Calculations on Mn2FeGe (F-43m, no. 216) with rMGGAC (remark: doubtful) yield a calculated band gap of 0.00 eV.
With r2SCANh, we obtain for Rb2ZrBr6 (Fm-3m, no. 225) a calculated min. direct gap of 3.781 eV.
Calculations on brookite (titanium(IV) oxide) with PBEsol (remark: without LO-TO splitting) yield a highest Γ-point phonon frequency of 844 cm^-1. Experimentally, TiO2 (rutile, P42/mnm) has a highest zone-centre phonon of 826 cm⁻¹ (Raman-active B2g mode).
With PBEsol, we obtain for calcium pyrotantalate (Fd-3m, no. 227) (remark: doubtful: two programs disagree under PBEsol) a static ε_r of 62.7. As measured, Ca2Ta2O7 (monoclinic weberite polytype) has a static permittivity of 22.6 (ceramic, microwave frequency, corrected for porosity).
Calculations on Cu2InBS4 (I-4, no. 82) with DD-r2SCANH yield a calculated band gap of 2.51 eV.
With rVV10, we obtain for BiSbSTeSe (Cm, no. 8) (ε_biax = -1% in the (100) plane) (remark: without LO-TO splitting) a highest Γ-point phonon frequency of 221 cm^-1.
Calculations on CaCu2AgZn2 (P-3m1, no. 164) with SevenNet-l3i5 (machine-learned potential) yield a Hill-averaged shear modulus G_H of 19.91 GPa, a Young's modulus E in the Hill approximation of 54.50 GPa, an elastic stiffness coefficient c11 of 128.1 GPa, an elastic stiffness coefficient c12 of 79.06 GPa, an elastic stiffness coefficient c13 of 46.44 GPa and an elastic stiffness coefficient c33 of 70.74 GPa.
Calculations on Rb4HClBr2 (P2/m) with N12-SX yield a mean atomic volume of 37.1 A^3/atom.
With r2SCAN, we obtain for CsAsF6 (R-3m) a lowest q = 0 optical phonon frequency ν_opt (minus sign if imaginary) of 45.98 cm^-1.
Calculations on CuAu5Ga2 (I4/mmm, no. 139) with r2SCAN yield a D_calc of 15.01 g cm⁻³, an avg. NN distance r_NN of 2.774 Å, a cell length a of 6.367 Å, a lattice parameter c of 6.486 Å, a mean separation ⟨d⟩ between copper and its 12 closest neighbors of 2.911 Å and a mean separation ⟨d⟩ between gold and its 12 closest neighbors of 2.911 Å.
Calculations on ScSbNi2O6 (R3, no. 146) (ε_biax = -0.5% in the (11-20) plane) with EV93 (remark: not the ground state) yield a net magnetic moment μ of 0.40 μB/atom.
Calculations on ordered Sn0.5Ge0.5O2 (I-4m2, no. 119) (+2% (001) biaxial strain, out-of-plane dimension fixed) with GLLB-SC yield a calculated band gap of 3.08 eV.
Calculations on CuInBi (P63mc, no. 186) with optB88-vdW yield a ΔH_f of 0.17 eV/atom.
With PBEsol, we obtain for cubic indium mononitride (ε_biax = -1.6% in the (001) plane) a lowest q = 0 optical phonon frequency ν_opt (minus sign if imaginary) of 452.5 cm^-1.
Calculations on ordered In0.8Al0.2As (Imm2, no. 44) with mBJ yield a calculated band gap of 0.89 eV.
Calculations on NbGa (Cmcm, no. 63) with WC yield a near-Fermi-level density of states (DOS, window half-width ≈ 0.2 eV) of 0.271 states/eV per atom and a mean Fermi speed of 4.421 10⁵ m/s.
With PBEsol, we obtain for NaZnBi (P63mc) a mean atomic volume of 24.0 A^3/atom.
Calculations on TaRhPt (P63/mmc, no. 194) with HSE12s yield a near-Fermi-level density of states (DOS, window half-width ≈ 0.2 eV) of 0.285 states/eV per atom, a Hill-averaged shear modulus G_H of 83.67 GPa, a Young's modulus E in the Hill approximation of 228.5 GPa, an elastic stiffness coefficient c11 of 437.6 GPa, an elastic stiffness coefficient c12 of 248.6 GPa and an elastic stiffness coefficient c13 of 180.5 GPa.
Calculations on ScHfAu2 (I4/mmm, no. 139) (keeping the ScHfIr2 lattice) with PBEsol yield a bulk resistivity × MFP, basal plane of 6.800 10⁻¹⁶ Ω m² and a (ρλ)_c of 8.746 10⁻¹⁶ Ω m².
Calculations on ordered Mg0.75Hg0.25S (P-43m, no. 215) (+3% (110) biaxial strain, out-of-plane dimension fixed) with PBEsol yield an E_strained − E_unstrained of 15.99 meV per atom and an average in-plane stress (σ_xx + σ_yy)/2 (tensile > 0) of 3.540 GPa.
Calculations on Co2PtNi (I4/mmm, no. 139) (-3% (100) biaxial strain, out-of-plane dimension fixed) with r2SCAN yield an avg. NN distance r_NN of 2.502 Å, a shortest Ni–neighbor distance in the first coordination shell of 2.502 Å and a longest Ni bond length in the first coordination shell of 2.556 Å.
Calculations on Mn3WB8 (Fmmm, no. 69) with optB88-vdW yield a near-Fermi-level density of states (DOS, window half-width ≈ 0.4 eV) of 0.520 states/eV per atom, a spin polarization around the Fermi energy of 7.74 % and a highest spin magnetic moment among all atomic sites of 2.696 μB.
Calculations on SbSeH (P-1, no. 2) with r2SCAN+rVV10 yield a lowest q = 0 optical phonon frequency ν_opt (minus sign if imaginary) of -51.59 cm^-1.
With LAK, we obtain for ZrHf2Mo (P4/mmm, no. 123) a near-Fermi-level density of states (DOS, window half-width ≈ 0.2 eV) of 1.524 states/eV per atom and a mean Fermi speed of 3.017 10⁵ m/s.